Simulation summary

Calculations on Hg1 Pb1 S1 in P3m1, #156 (on the lattice of HgGeS) with r2SCAN+rVV10 yield a mean nearest-neighbour distance of 2.823 Å and an average distance from the Pb site to its 3 nearest neighbors of 2.609 Å.
Calculations on Co2 Fe1 Ni9 in P4/mmm, #123 (at 8 GPa) with PBEsol yield a volume of 10.1 Å3/atom.
With v2-sregTM, we obtain for Se2 Sn1 Te2 Zr1 in P-3m1, #164 (-1.5% biaxial strain in the (0001) plane) a DOS near E_F (about ±0.2 eV) of 0.287 states/eV per atom.
Calculations on Ag4 Nb1 in C2/m, #12 with HSE06 yield a DOS near E_F (about ±0.4 eV) of 0.600 states/eV per atom.